DFT results

Calculations on the band of the Si-O stretch of OH bonded to Ru and Si (mixed with the bend of CH bonded to two C and Ru; one mode per cell) at the reacting site after the step O-H* + RuCp2 → O-Ru(C5H5)* + CpH on α-cristobalite SiO₂(101) with a single-silanol density of 4.9 nm⁻² (computational cell 1.6 nm² in area) with PBEsol (remark: the product may have lower forms) yield an average length of the stretching bonds of 1.671 Å.